{"compound": "cubic trimolybdenum silicide", "space_group": "Pm-3n", "system": "nitrogen hopping between interstitial positions, highest-energy TS for 3D migration, N coordination: 1 Si + 3 Mo", "method": "r²SCAN", "closest N-Si contact [Å]": 1.91, "closest N-Mo contact [Å]": 1.92, "distance between the N atom and the closest Mo site of the perfect lattice [Å]": 1.59, "site-to-site distance d for the N jump [Å]": 1.40}